Simulation summary

| Formula | System | Functional | Remark | Arrhenius activation energy of the reaction from the adsorbed state (250 °C) [eV] | Log10 of the rate constant of the reaction from the adsorbed state in s⁻¹ (250 °C) | Log10 of the reverse rate constant in s⁻¹ (250 °C) | Log10 of the reaction probability per collision (250 °C) |
|---|---|---|---|---|---|---|---|
| methylated amorphous SiO2 (a model of SiOCH), with 2.8 Si-CH3 and 1.4 OH per nm² | reaction O-H* + HfCp2Me2 → O-Hf(C5H5)2Me* + CH4 (HfCp2Me2 = bis(cyclopentadienyl)dimethylhafnium), 1.45 nm² cell, gas at 10 Pa | transition-state theory on optB88-vdW//r²SCAN+rVV10 | r2SCAN+rVV10 missed its lab check on sticking probabilities; one patch of a glass that a learned potential made; the slab may have a lower form | 0.35 | 7.7 | -14.4 | -2.4 |